Computed values

formula	space group	theory	remark	ΔE_mix vs. I4/m Ba2CaWO6 and I4/m Pb2CaWO6 [meV/atom]
BaPbCaWO6	I-4	PBEsol	doubtful: the cell and its end members may not have kept one structure	0.458